Calculated properties

| Compound | Case | Functional | Remark | Isotropic ⁶⁹Ga hyperfine coupling a [MHz] | Axial ⁶⁹Ga hyperfine coupling b (A∥ = a + 2b) [MHz] |
|---|---|---|---|---|---|
| GaN | complex formed by a N-site vacancy and substitutional P on the N site, charge 0, spin 1/2, about Cs symmetry, nucleus: Ga with 2 N at 1.96 Å, 1 P at 2.26 Å and 1 Ga at 2.65 Å, 3.15 Å from the atom with the most spin | PBEsol on HSE06 geometries | the isotropic part lacks core polarization | 955 | 29.1 |